Computed values

| Crystal | Case | Functional | Remark | Result |
|---|---|---|---|---|
| MoSi2(10-11) surface reaction CH3CH* → CH2CH* + H* (hexagonal crystal structure, Si-terminated slab) | - | RPBE//rev-vdW-DF2 | not checked against measurements | energy of reaction with all species adsorbed separately 0.41 eV |
| methylated a-SiO2 slab modeling SiOCH, bearing 2.8 Si-CH3 groups and 1.4 OH groups per nm² | reaction Mo(CO)6 → Mo(CO)5* + CO, 1.45 nm² surface unit cell | r2SCAN+rVV10 | not checked against measurements; one patch of a glass that a learned potential made; the slab may have a lower form | energy change of reaction from isolated reactants to adsorbed products 0.47 eV; energy of the separated products relative to the separated reactants 0.64 eV; reaction energy for desorption of the gaseous product 0.16 eV |
| amorphous TiO2 with 4.1 OH/nm² | reaction O-[C3H9Si]* + MoCl5 → O-MoCl4* + [C3H9Si]Cl at a full inhibitor layer of (dimethylamino)trimethylsilane (bound by SiMe3(NMe2) + H* → SiC3H9* + C2H7N; 3.4 per nm²), less one molecule per cell,, 1.46 nm² surface unit cell | r2SCAN+rVV10 | not checked against measurements; one patch of a glass that a learned potential made; the separated products may be too high | energy of the separated products relative to the separated reactants -1.22 eV |
| reaction Ni(acac)* + H* → Ni* + Hacac* on Si-terminated NiSi2(111) | Hacac: acetylacetone (enol), acac: acetylacetonate | rev-vdW-DF2 | this method puts whole depositions too far uphill | energy of reaction with all species adsorbed separately 0.39 eV |
| reaction Ta(CH3)3Cl2* + H* → Ta(CH3)2Cl2* + CH4* on Al-terminated Al3Ta(110) | - | r2SCAN+rVV10//rev-vdW-DF2 | this method puts whole depositions too far uphill; an adsorbed state has a lower form, perhaps behind a barrier | energy of reaction with all species adsorbed separately -2.46 eV |
| clean (0001) surface of ruthenium | reaction [C5H6O2]H* + HfCpCl3 → [C5H6O2]Hf(C5H5)Cl2* + HCl (HfCpCl3 = trichloro(cyclopentadienyl)hafnium) at a full inhibitor layer of acetylacetone (enol) (bound by Hacac → C5H7O2* + ½ H2; 2.5 per nm²), 1.57 nm² surface unit cell | r2SCAN+rVV10 | not checked against measurements | energy of the separated products relative to the separated reactants 0.33 eV |
| TiF4(a) → TiF3(a) + F(a) on Si-terminated C54-TiSi2(111) with 8.8 atoms/nm² of predeposited Si | 1.36 nm² surface supercell | optB88-vdW//rev-vdW-DF2 | this method puts whole depositions too far uphill | energy of reaction with all species adsorbed separately 0.01 eV |
| hydrogen-passivated silicon (111) surface | reaction SnCl4(g) + H* → SnCl3* + HCl(g) (exchange with a surface group; the two bonds swap partners) at a surface Si atom, 1.15 nm² surface cell | HSE06-D3(BJ)//r2SCAN+rVV10 with a ωB97M-V cluster correction | not checked against measurements; other bonds change too | energy of the separated products relative to the separated reactants -0.36 eV; reaction energy from isolated reactants to adsorbed products (before desorption) -0.61 eV; ΔE for desorption of the volatile product 0.25 eV |